Computed values

Within ωB97M-V//r2SCAN+rVV10, the reaction Cl* + H* → HCl(g) (recombinative desorption) with one atom from each of two neighbouring top atoms that aren't dimerised (SiH-Cl and SiH-H) on otherwise H-covered Si(001)-2×1, strained by −1.5% in its plane (2.29 nm² cell) (remark: not checked against measurements) is found to have a reaction energy (to the separated products) of 0.97 eV, a reaction energy (to the adsorbed products, before desorption) of 0.83 eV and a desorption energy of the gaseous product of 0.14 eV. Within r2SCAN + Boltzmann transport with a constant mean free path, MnP-type NiSi (Pnma) (r2SCAN structure, axes b < a < c) (remark: this method missed its lab check) is found to have an apparent carrier density from the size of the mean Hall coefficient at 295 K of 7.14 ×10²² cm⁻³ and a Hall mobility at 295 K per nm of mean free path of 0.697 cm²/(V s). polar orthorhombic HfO2 (space group 29) with a cation-site Ce fraction of 6.25% (epitaxial constraint: polar phase (111), biaxial strain -2%, orientation of lowest energy for this phase, 1 SQS, Hf30Ce2O64) was studied in LDA (remark: not checked against measurements), where its energy relative to the polar Pca21 film equals -0.3 meV per formula unit. SiH2I2 adsorbed on bare RuAl(110) (coverage 1.00 per nm², reacted: split into SiH (on Ru), H (on Ru), I (on Ru) and I (on Al and Ru), 1 Si-H and 2 I-Si bonds opened) was studied in r2SCAN+rVV10 (remark: this method missed its lab check; other products may be lower), where its reactive adsorption energy from the gas (negative if exothermic) equals -5.81 eV. Tricarbonyl(2,3-dimethylbutadiene)ruthenium adsorbed on OH-terminated a-MoO3 (4.1 OH/nm²) as a model for molybdenum native oxide (supercell area of 1.46 nm²) was studied in HSE06-D3(BJ)//r2SCAN+rVV10 (remark: not checked against measurements; an electron probably moves on adsorption; one patch of a glass that a learned potential made), where its molecular adsorption energy (negative if bound) equals -0.85 eV. Interstitial Au in α-Al2O3 (R-3c) (net spin 0 μB at charge +5 and 1 μB at charge +4) was studied in HSE06 (remark: the same atoms are lower as another defect; one charge is never the lowest (negative U); an unsure charge correction; such values missed their lab check), where its relaxation energy (charge +5, from the geometry of charge +4) equals 1.41 eV, its Huang Rhys factor (charge +5, from the geometry of charge +4) equals 19, its effective phonon energy (charge +5, along the +5/+4 configuration coordinate) equals 66 meV, its relaxation energy (charge +4, from the geometry of charge +5) equals 1.58 eV, its Huang Rhys factor (charge +4, from the geometry of charge +5) equals 23 and its effective phonon energy (charge +4, along the +5/+4 configuration coordinate) equals 61 meV. cyclo[C(CCH)CHCHCHCHCH] adsorbed on Mo(110) precovered with 10.7 O per nm² (A = 1.12 nm²) was studied in rev-vdW-DF2 (remark: this method missed its lab check on clean surfaces; the layer rearranges into a higher form than its reference, and a lower one may exist; the layer has a lower arrangement that the search missed), where its adsorption energy (negative if bound) equals -3.67 eV and its change in adsorption energy from the clean surface (positive if weaker) equals 1.92 eV. Within RPBE//r2SCAN+rVV10, the etch step *ReBr2 + *Br → ReBr3(g) (the Re is an adatom, and takes Br from the terrace) on Re(0001) with 3.8 Br/nm² on the terrace (cell area 1.05 nm²) (remark: not checked against measurements; other bonds change too; the open-shell product is less sure) is found to have a reaction energy (to the separated products) of 4.26 eV, a desorption energy of the gaseous product of 3.36 eV and a desorption energy of the gaseous product (from its lowest adsorbed form found) of 3.84 eV. An O atom (neighbours Ga at 1.90 Å (which has 4 O), In at 2.12 Å (5 O), In at 2.30 Å (5 O), In at 2.59 Å (6 O); 3.93 Å from the defect) at an O vacancy (charge +2; the missing O was bonded to 1 In, 1 Ga and 1 Zn; nearest metals In at 2.2 Å, Ga at 2.4 Å, Zn at 2.7 Å, Zn at 2.8 Å and In at 3.2 Å) in amorphous-phase InGaZnO4 (broadening = 1 eV, energy calibrated to expt. ZnO peak) was studied in r2SCAN with a full core hole (remark: such values missed their lab check; a learned potential made the glass), where its onset of the O K-edge absorption (where the cross-section reaches 0.25 Mb) equals 531.96 eV, its centroid of the O K-edge absorption (over 528 to 548 eV) equals 538.04 eV, its peak energy of the O K-edge absorption (1st of 2 peaks) equals 533.4 eV and its peak energy of the O K-edge absorption (2nd of 2 peaks) equals 535.9 eV. the gas-phase insertion pathway from AlCl3 + SiCl2 to Al(SiCl3)Cl2 was studied in ωB97X-D3(BJ), where its Al-Cl distance (reacting bond in the first reactant) equals 2.07 Å, its Al-Cl Mayer bond order (reacting bond in the first reactant) equals 1.27 and its Hirshfeld charge on the Al in the first reactant equals 0.54 e. Within ωB97X-D3(BJ), the gas-phase reaction RuO4 + Si(CH3)(OSiH3)3 → RuO3(OSi(OSiH3)3)(CH3) (second reactant: a molecular model of a methyl; surface modeled: a low-k organosilicate) (remark: a species has a lower, rearranged form) is found to have a Si-C distance (broken bond, in the product) of 3.50 Å, a Si-C Mayer bond order (broken bond, in the product) of 0.00, a Ru-C distance (new bond in the product) of 2.12 Å, a Ru-C Mayer bond order (new bond in the product) of 0.89, a Si-O distance (new bond in the product) of 1.63 Å and a Si-O Mayer bond order (new bond in the product) of 1.13. Within r2SCAN ΔSCF on HSE06 geometries, an N atom (bonded to 1 H at 1.01 Å and 2 Si at 1.69 to 1.71 Å; 1.0 Å into the amorphous Si3N4 from the interface) in a stack of structural model 2 of the SiO2 film on Si3N4 (remark: atoms' shifts narrowly missed their lab check; one small model of the interface) is found to have a core-level N 1s binding-energy shift (relative to the mean line inside the amorphous Si3N4) of 0.66 eV. Within r2SCAN, an O atom (bonded to 5 Zn; 2.96 Å from the defect) at interstitial H (charge +1; as a hydroxyl; nearest metals Zn at 2.4 Å, Zn at 2.5 Å, Zn at 2.5 Å, Zn at 2.6 Å and Zn at 2.7 Å) in amorphous ternary oxide containing indium and zinc in a mole ratio of 1 to 5 (remark: not checked against measurements; a learned potential made the glass; includes a lasting rearrangement of the glass; without the cell's charged background, about 0.2 eV higher per unit of positive charge; with the core hole its sign may differ) is found to have an initial-state O 1s binding-energy shift (relative to its element's mean in the defect-free film) of 0.22 eV and an initial-state O 1s binding-energy shift (relative to the same atom without the defect) of 0.02 eV. Se-site-doped 2H-MoSe2 (P63/mmc) with an atomic ratio N/(Se + N) of 2.08% (6.7×10²⁰ cm⁻³) (bulk layered host at its undoped r2SCAN+rVV10 lattice constants, regularly spaced neutral dopants, without spin-orbit effects) was studied in r2SCAN on r2SCAN+rVV10 geometries (remark: not checked against measurements; its carriers are neither clearly free nor bound), where its energy of the conduction valley at 0.25 of the way from K to H relative to the band edge (undoped host) equals 0.179 eV, its change on doping in the energy of the conduction valley at 0.25 of the way from K to H relative to the band edge equals -0.105 eV and its depth of the valence valley at K below the valence band edge (undoped host) equals 0.322 eV. Within r2SCAN with HSE06 band edges, an Er dopant on a Zr site (Er_Zr) in monoclinic ZrO2 (remark: a further charge may be stable; this method missed its lab check) is found to have an only stable charge of -1 e. Ru2Si (Pnma) was studied in TASK (remark: not checked against measurements), where its ballistic conductance per area (across the (001) plane) equals 0.558 ×10¹⁵ S/m², its ballistic conductance per area (across the (100) plane) equals 0.499 ×10¹⁵ S/m², its ballistic conductance per area (across the (010) plane) equals 0.758 ×10¹⁵ S/m², its ballistic conductance per area (across the (110) plane) equals 0.658 ×10¹⁵ S/m², its ballistic conductance per area (across the (101) plane) equals 0.552 ×10¹⁵ S/m² and its ballistic conductance per area (across the (011) plane) equals 0.702 ×10¹⁵ S/m². The etch step (*O)3SiBr + HCl(g) → (*O)3SiCl + HBr(g) (HCl replacing Br) on α-cristobalite SiO2(101) surface with 4.9 single silanols/nm² (in-plane cell area of 1.63 nm²) was studied in HSE06-D3(BJ)//r2SCAN+rVV10 with a ωB97M-V cluster correction (remark: r2SCAN+rVV10 missed its lab check on barriers), where its activation barrier (from the adsorbed state) equals 2.25 eV, its transition-state energy (relative to the separated reactants) equals 1.79 eV and its reverse barrier (from the adsorbed products) equals 2.14 eV. the gas-phase dissociative electron attachment e⁻ + NbO2Br → NbO2 + Br⁻ was studied in PBE0-D3(BJ)//ωB97X-D3(BJ) (remark: not checked against measurements), where its thermochemical threshold energy at 0 K equals 0.79 eV. Within ωB97X-D3(BJ), gaseous LuI2⁻ (singlet, anion of: lutetium diiodide) is found to have a Lu-I distance (center to ligand) of 2.813 Å and a I-Lu-I angle of 180 degrees. The reaction butanal → C4H7O* + H* (by C-H scission) on amorphous WO3 with 4.1 OH/nm² (model of the native oxide on W) (supercell area 1.46 nm², p_gas = 10 Pa) was studied in transition-state theory on optB88-vdW//r2SCAN+rVV10 (remark: r2SCAN+rVV10 missed its lab check on sticking probabilities; a higher saddle may lie on the way; an unconfirmed saddle; its electronic state is in doubt; one patch of a glass that a learned potential made; the product can fall back, so it assumes a further step that takes 1 s; with estimated vibrations), where its log10 of the net rate per site in s⁻¹, ignoring competing reactions (150 °C) equals -16.6, its log10 of the net rate per site in s⁻¹, ignoring competing reactions (250 °C) equals -14.0, its log10 of the net rate per site in s⁻¹, ignoring competing reactions (350 °C) equals -13.9 and its log10 of the net rate per site in s⁻¹, ignoring competing reactions (450 °C) equals -13.9. layered hexagonal GaN doped with 25 cat% In, held flat (0 GPa, Ga36In12N48 quasirandom supercell, single configuration) was studied in LDA (remark: not checked against measurements), where its energy relative to the wurtzite phase equals 440.3 meV per formula unit. the Σ33 (441)[1-10] symmetric tilt grain boundary in fcc Au was studied in PBEsol (remark: the same calculation in r2SCAN missed its lab check), where its grain boundary energy equals 0.480 J/m². the gas-phase dissociation SiCl3(NEtMe)⁻ → SiCl2(NEtMe)⁻ + Cl was studied in ωB97M-V//ωB97X-D3(BJ) (remark: not checked against measurements), where its dissociation energy at 0 K equals 2.61 eV. Within rev-vdW-DF2//r2SCAN+rVV10, the etch step (*Ge)2(*GeH)GeF + HF(g) + NH3(g) → (*Ge)(*GeH)GeF2 + *GeH + NH3(g) (HF breaking the Ge-Ge back bond, with NH3 as the proton's relay) on dimerized Ge(100)-(2×1) with one terminal Ge-H bond per dimer atom (in-plane cell area of 1.28 nm²) (remark: r2SCAN+rVV10 missed its lab check on barriers; a higher saddle may lie on the way; the saddle covers only a later part of the step) is found to have an activation barrier (from the adsorbed state) of 1.45 eV and a transition-state energy (relative to the separated reactants) of 0.26 eV.